Computed values

compound & space group & functional & result \\
\hline
Rb2HgTe2 & Ibam & r2SCAN+rVV10 & occupation n_5p per Te atom 5.1; centre of gravity of the occupied Te 5p states with respect to the top of the valence band -1.14 eV \\
monoclinic C$_6$H$_5$Ag$_2$ClO$_5$S & #14 & r2SCAN+rVV10 & occupation n_4d per Ag atom 9.9; centre of gravity of the occupied Ag 4d states with respect to the top of the valence band -2.30 eV; occupation n_1s per H atom 0.5; centre of gravity of the occupied H 1s states with respect to the top of the valence band -7.09 eV; occupation n_2p per C atom 2.6; centre of gravity of the occupied C 2p states with respect to the top of the valence band -5.50 eV \\
orthorhombic Al$_6$GaAg$_2$ & #71 & r²SCAN & occupation n_4d per Ag atom 9.7; E$_F$-referenced center of mass of the occupied Ag 4d partial DOS -5.94 eV; occupation n_4s per Ga atom 1.2; E$_F$-referenced center of mass of the occupied Ga 4s partial DOS -5.76 eV; occupation n_4p per Ga atom 2.1; E$_F$-referenced center of mass of the occupied Ga 4p partial DOS -4.49 eV \\
RbMnAs2O7 & P-1 & r2SCAN+U & occupation n_4p per Rb atom 6.0; centre of gravity of the occupied Rb 4p states with respect to the top of the valence band -8.95 eV; occupation n_3d per Mn atom 4.8; centre of gravity of the occupied Mn 3d states with respect to the top of the valence band -3.38 eV; occupation n_4s per As atom 0.5; centre of gravity of the occupied As 4s states with respect to the top of the valence band -9.32 eV \\
orthorhombic Hg$_3$K$_2$Ge$_2$Se$_8$ & #41 & r2SCAN+rVV10 & occupation n_3p per K atom 6.0; centre of gravity of the occupied K 3p states with respect to the top of the valence band -13.38 eV; occupation n_5d per Hg atom 9.9; centre of gravity of the occupied Hg 5d states with respect to the top of the valence band -6.75 eV; occupation n_4s per Ge atom 1.3; centre of gravity of the occupied Ge 4s states with respect to the top of the valence band -9.82 eV \\
Na4NpS5 & I4/m & r²SCAN & occupation n_6d per Np atom 2.8; occupation n_5f per Np atom 3.9; centre of gravity of the occupied Np 5f states with respect to the top of the valence band -1.07 eV; occupation n_3p per S atom 4.7; centre of gravity of the occupied S 3p states with respect to the top of the valence band -1.49 eV \\
monoclinic PaTl$_4$Se$_4$ & #12 & r2SCAN+rVV10 & occupation n_4p per Se atom 4.4; centre of gravity of the occupied Se 4p states with respect to the top of the valence band -3.01 eV \\
tetragonal Y$_2$PbO$_2$ & #139 & r²SCAN & occupation n_6s per Pb atom 1.7; E$_F$-referenced center of mass of the occupied Pb 6s partial DOS -8.08 eV; occupation n_6p per Pb atom 2.9; E$_F$-referenced center of mass of the occupied Pb 6p partial DOS -1.19 eV; occupation n_4d per Y atom 1.4; E$_F$-referenced center of mass of the occupied Y 4d partial DOS -4.16 eV \\